We ran r2SCAN+U on Ni2InGeO6 (P1) and found that its bulk modulus B is 200 GPa.